r²SCAN+rVV10 run on Pca2_1 ZrO2:(Al,Ce) with 6.25% Al and 3.12% Ce on the cation sublattice and 1.56% charge-compensating V_O on the O sublattice, zero stress, one Zr29Al2CeO63 special quasirandom structure (SQS) (remark: not checked against measurements) finished: K_VRH = 200 GPa, arithmetic mean of the Voigt and Reuss shear moduli = 93 GPa
r²SCAN run on β-Si3N4 (P63/m), Si on N's site next to a vacancy of N, on the N site with 3 Si neighbours at a mean 1.73 Å and the N site with 3 Si neighbours at a mean 1.74 Å, net spin 1 μB at charge +3 and 0 μB at charge +2 (remark: the pair isn't bound at some charges; one charge would lose its carrier to a band) finished: configuration coordinate displacement ΔQ for the +3/+2 transition = 1.15 amu^½ Å, maximum atomic displacement between charge states +3 and +2 = 0.12 angstrom
transition-state theory on rev-vdW-DF2//r²SCAN+rVV10 run on α-cristobalite SiO2(101) with a surface Si-H density of 4.9 nm⁻², reaction Si-H* + MoOCl4 → Si-Cl* + MoHOCl3, 1.63 nm² periodic slab, gas held at 10 Pa (remark: this method missed its lab check on sticking probabilities) finished: log10(net TOF / s⁻¹) at 150 °C, without competing reactions = -9.6, log10(net TOF / s⁻¹) at 250 °C, without competing reactions = -7.9, log10(net TOF / s⁻¹) at 350 °C, without competing reactions = -6.7, log10(net TOF / s⁻¹) at 450 °C, without competing reactions = -5.8
scalar-relativistic PBE0 run on pair of neutral Mo and Xe atoms in vacuum, lowest-energy state found, with respect to the isolated atoms (remark: not checked against measurements) finished: interaction energy at a separation of 2.4 Å = 1.655 eV, interaction energy at a separation of 2.6 Å = 0.812 eV, interaction energy at a separation of 2.8 Å = 0.405 eV, interaction energy at a separation of 3 Å = 0.205 eV, interaction energy at a separation of 3.25 Å = 0.087 eV, interaction energy at a separation of 3.5 Å = 0.034 eV
r²SCAN + Landauer transport run on interstitial O at the Σ9 (221)[1-10] symmetric tilt grain boundary in fluorite CoSi2, 0.79 solute atoms per nm² (remark: this method missed its lab check on pure metals' clean boundaries; may not be converged) finished: additional specific resistance due to the solute = -0.1 fΩ m², area-specific resistance = 1.88 fΩ m², electron reflection coefficient R (mean) = 60.5 %, conductance per area from the Landauer formula = 0.3212 ×10¹⁵ S/m²
ωB97M-V//PBE0-D3(BJ) run on gas-phase reaction ZrCp(NMe2)3 → ZrCp(NMe2)2 + NMe2 (remark: not checked against measurements) finished: enthalpy of bond dissociation at 298 K = 346.3 kJ mol⁻¹, ΔG_r at 298 K and 1 bar = 287 kJ mol⁻¹, ΔG_r at 500 K and 1 bar = 246 kJ mol⁻¹, ΔG_r at 700 K and 1 bar = 207 kJ mol⁻¹
rev-vdW-DF2 run on Ag-doped Cu(111) (one substitutional dopant, site 2.1 Å below the surface) finished: height of Ag relative to the top atomic plane of the clean surface = -2.02 angstrom, displacement Δr of Ag from its nominal lattice site = 0.04 angstrom, Ag–Cu nearest-neighbour distance = 2.59 angstrom, Bader charge on Ag = -0.16 e, largest shift in a host atom's position = 0.12 angstrom
ωB97X-D3(BJ) run on reactant complex of the gas-phase protolysis MoCp(CO)2(NO) + HCOOH → Mo(HCOO)(CO)2(NO) + CpH, S = 0 finished: scissile Mo–C bond distance = 2.33 angstrom, molybdenum-carbon bond order from Mayer analysis for the bond that the reaction breaks = 1.83, scissile H–O bond distance = 0.98 angstrom, hydrogen-oxygen bond order from Mayer analysis for the bond that the reaction breaks = 0.93, Mo–O distance (bond formed in the reaction) = 4.06 angstrom, Mayer bond order of the Mo–O bond formed in the reaction = 0.00